DFT results

With LAK, we obtain for Al4NAs2Sb (I-4) (remark: doubtful: it includes the strain energy of another functional's geometry) a formation energy of -0.5 eV per atom.
Calculations on ordered Sr0.25Ca0.75Te0.75S0.25 (Amm2) with vdW-DF-cx yield a formation energy of -1.8 eV per atom.
Calculations on Zr3TaCN3 (Amm2) with PET-MAD-S 1.6 (machine-learned potential) yield a formation energy of -1.6 eV per atom.
With HSE06 hybrid DFT, we obtain for ordered Hf0.5Ti0.5Al3 (P4/mmm) (remark: doubtful: it includes the strain energy of another functional's geometry) a formation energy of -0.4 eV per atom.
With vdW-DF-cx, we obtain for CrRh2 (C2/m) (remark: doubtful: it includes the strain energy of another functional's geometry) a formation energy of 0.0 eV per atom.
Calculations on Pb2HgSnS4 (Pmm2) with PET-OMAD-S (machine-learned potential) yield a formation energy of -0.4 eV per atom.
Calculations on MgScNi4 (F-43m) with DFT (PBEsol) yield a formation energy of -0.4 eV per atom.
With SevenNet-0 (machine-learned potential), we obtain for chalcopyrite CuBSe2 (I-42d) a formation energy of -0.1 eV per atom.
Calculations on Y3LuAl4 (Im-3m) with r2SCAN-L yield a formation energy of -0.4 eV per atom.
With optPBE-vdW, we obtain for ordered WSe0.5S0.5Te (Pm) a formation energy of -0.3 eV per atom.
Calculations on NbPdZn2 (P4/mmm) with HSE06 hybrid DFT yield a formation energy of -0.4 eV per atom.
With PBEsol+D3(BJ), we obtain for Bi4Sb2Se3 (P-3m1) a formation energy of -0.2 eV per atom.
With optB88-vdW, we obtain for Zr2V3Ir (R-3m) (remark: doubtful: it includes the strain energy of another functional's geometry) a formation energy of -0.5 eV per atom.
With optB86b-vdW, we obtain for Ga3BNAs3 (Amm2) (remark: doubtful: it includes the strain energy of another functional's geometry) a formation energy of -0.2 eV per atom.
With DFT-LDA, we obtain for ordered BeS0.5Se0.5 (I-42d) a formation energy of -1.0 eV per atom.
Calculations on Hf2PtS6 (P-3m1) with SCAN (remark: doubtful: it includes the strain energy of another functional's geometry) yield a formation energy of -1.4 eV per atom.